{"formula": "4H-SiC", "sg": "P63mc", "case": "vacancy of C next to a vacancy of Si, 4H polytype, charge +1, spin 3/2, on the hexagonal site of C and the hexagonal site of Si, about C3v symmetry, nucleus: Si with 4 C at 1.84 to 1.90 Å, 1.84 Å from the atom with the most spin, mean of 6 alike", "xc": "DD-PBE0 on HSE06 geometries", "remark": "a state with opposed spins is lower; not HSE06's ground state", "site spin magnetisation (Voronoi-cell integration) [electrons]": 0.013}